tetragonal Ta6RhSb (space group P-4m2, No. 115), 2 + 2 superlattice
functional: HSE06 hybrid DFT
theoretical band gap: 0.00 eV

hexagonal ordered Zr1.5Ti1.5Sn (space group P-6m2, No. 187), 1 + 1 superlattice
functional: DFT (PBEsol)
reflectance at 589 nm: 53.40 %
refractive index at 589 nm: 2.922
extinction coefficient at 589 nm: 3.114
refractive index at 193 nm: 1.467
extinction coefficient at 193 nm: 2.619

Ca6SnGeO2 (space group P4/mmm), 1 + 1 superlattice
functional: DFT (PBEsol)
shear modulus (Hill average): 50.65 GPa
Young's modulus (Hill average): 119.2 GPa
Poisson's ratio (Hill average): 0.176
longitudinal speed of sound in a polycrystal: 5.949 km/s
transverse speed of sound in a polycrystal: 3.728 km/s
elastic Debye temperature: 442.1 K

CdHgO2 (space group Pmma), 1 + 1 superlattice
functional: mBEEF
reflectance at 589 nm: 25.84 %
refractive index at 589 nm: 2.865
extinction coefficient at 589 nm: 0.718
refractive index at 193 nm: 1.771
extinction coefficient at 193 nm: 0.947